{"compound": "MoP", "space_group": "P-6m2, no. 187", "system": "Ag_i diffusion", "method": "r²SCAN", "remark": "not checked against measurements", "migration barrier (within the (001) plane) [eV]": 0.92, "migration barrier (in all three dimensions) [eV]": 1.70, "solution energy at the highest saddle (against bulk Ag) [eV]": 8.42}
{"compound": "first intermediate in the aqueous cleavage of the Ge-O bond of Ge(OH)3-OSiH3 (a cluster model of SiGe's oxide) by HF", "system": "2 further explicit waters, etchant at 1 mol/L, associative path; at this point: adduct", "method": "ωB97M-V/SMD//B3LYP-D4", "Ge-O Wiberg bond order (bond to the leaving group)": 0.51, "intrinsic atomic orbital charge on the central Ge [e]": 1.76, "intrinsic atomic orbital charge on the leaving O [e]": -0.95, "Ge-F Wiberg bond order (new bond)": 0.48}
{"compound": "a-InGaO (In:Ga = 1:1)", "system": "O atom (bonded to 1 In and 2 Ga; 2.96 Å from the defect) at an O vacancy holding one H (charge -1; as H on metal; the missing O was bonded to 3 In and 1 Ga; nearest metals Ga at 1.9 Å, In at 2.4 Å, In at 2.6 Å, In at 2.7 Å and In at 3.1 Å)", "method": "r²SCAN", "remark": "such values missed their lab check; a learned potential made the glass; it may ionize in a larger cell; metals trap two of the electrons, and in HSE06 such forms are almost never as stable as charge +1; includes a lasting rearrangement of the glass", "quadrupole coupling C_Q of ¹⁷O [MHz]": 4.64, "field-gradient asymmetry η": 0.79}
{"compound": "ferroelectric o-phase (Pca21) Hf0.5Zr0.5O2 (001) layer between two grounded N-terminated TiN (111) contacts", "system": "8 cation planes across the film, ordered alloy, misfit taken up by straining the rock-salt TiN, abrupt single-domain approximation, P measured from cubic fluorite, 1/2 H inserted per terminal cation at the top interface, downward polarization", "method": "PBEsol with a finer k-mesh on r2SCAN+rVV10 geometries", "remark": "not checked against measurements; an electrode reconstructed; an electrode reconstructed in the reference capacitor; includes any change in the interface's reconstruction", "energy change from the stoichiometric interface (relative to H2 at 0 K, uncorrected) [eV per H added]": -1.33}
{"compound": "Si0.5Ge0.5(100), with OH on each dimer's Si and H on its Ge, on alternate sides of the row", "system": "band of the rock of CH3 bonded to N (mixed with the antisymmetric deformation of CH3 bonded to N; the highest in wavenumber of 3 such; 3 modes per cell) at the reacting site after the step O-H* + Hf(NMe2)4 → O-Hf(NMe2)3* + HNMe2, 1.2 nm² cell", "method": "r2SCAN+rVV10", "remark": "one random arrangement of the alloy; the product may have lower forms", "harmonic wavenumber of the band's lowest mode [cm-1]": 1278, "harmonic wavenumber of the band's highest mode [cm-1]": 1284}
{"compound": "interstitial H in amorphous In-Hf-Zn-O with an In:Hf:Zn atomic ratio of 3:1:2", "system": "sample #2, 145 atoms", "method": "r2SCAN + transition-state theory", "remark": "a learned potential made the glass; not checked against measurements", "ratio of the proton's diffusivity to the deuteron's (at 100 °C)": 1.6, "ratio of the proton's diffusivity to the deuteron's (at 200 °C)": 1.5, "ratio of the proton's diffusivity to the deuteron's (at 300 °C)": 1.4, "ratio of the proton's diffusivity to the deuteron's (at 400 °C)": 1.4}
{"compound": "post-reaction adduct of Cu(acetylacetonate)2 + SiH2I2 → Cu(acetylacetonate)I + SiH2IOC(CH3)(CHC(CH3)(O)) in the gas phase", "system": "doublet; acac: acetylacetonate", "method": "ωB97X-D3(BJ)", "Cu-O distance (bond that the reaction breaks) [Å]": 3.44, "Cu-O Mayer bond order (bond that the reaction breaks)": 0.00, "Si-I distance (bond that the reaction breaks) [Å]": 3.77, "Si-I Mayer bond order (bond that the reaction breaks)": 0.06, "Cu-I distance (bond that the reaction forms) [Å]": 2.52, "Cu-I Mayer bond order (bond that the reaction forms)": 0.83}
{"compound": "tetragonal SrTiO3", "space_group": "I4/mcm", "system": "Mo on Ti's site, charge +1, spin 1/2, about C1 symmetry, nucleus: O with 1 Mo at 1.96 Å, 1 Ti at 1.99 Å and 2 Sr at 2.70 to 2.72 Å, 1.96 Å from the atom with the most spin", "method": "r2SCAN on HSE06 geometries", "remark": "some of the distortion may be the host's own; in a test radical the isotropic part was over 25% off the all-electron value", "isotropic ¹⁷O hyperfine coupling a [MHz]": -4.15, "axial ¹⁷O hyperfine coupling b (A∥ = a + 2b) [MHz]": -7.05}